Formula; System; Theory; Remark; Result
freestanding (101)-oriented HfO2 thin film 8 cation layers thick, cut from the ferroelectric orthorhombic Pca2_1 phase; polarization along c, fluorine substituted for oxygen 2:1 on both surfaces, 2 O replaced per surface per 36 Å² cell; one-shot HSE06 on r2SCAN+rVV10 orbitals and geometries; "not checked against measurements; includes the effect of the field from its faces' net charge; the bare film is only metastable; it may have no barrier to the lower form; only metastable"; energy change from the bare film (per O replaced by 2 F, taking up HF and giving off H2O, negative if favorable) -2.525 eV
free-standing (100) slab of nonpolar orthorhombic (Pbcn) ZrO2 with 6 cation layers; top and bottom surfaces each with 1 O swapped for as many NH per 29 Å², Miller indices of the 5.0 × 5.6 × 5.2 Å cell; r2SCAN+rVV10; "not checked against measurements; the Pbcn crystal isn't quite a minimum; the bare film is only metastable; it may have no barrier to the lower form; only metastable"; energy change from the bare film (per O replaced by NH, taking up NH3 and giving off H2O, negative if favorable) 0.875 eV